Computed values

Formula  Space group  Case  Method  Remark  Defect formation energy of the +1 charge state for EF at the valence band edge [eV]  Defect formation energy of the 0 charge state for EF at the valence band edge [eV]  Defect formation energy of the -1 charge state for EF at the valence band edge [eV]  Defect formation energy of the -2 charge state for EF at the valence band edge [eV]  Energy of defect formation with the Fermi level at the gap centre [eV]
h-boron nitride  No. 194  Mn_{B}, dopant-favourable growth limit, (Δμ_Mn, Δμ_B) = (-0.51, -1.77) eV with respect to the elements  r²SCAN+rVV10 with HSE06 band edges  not converged with the cell's size; not checked against measurements  1.72  3.92  7.46  12.84  3.92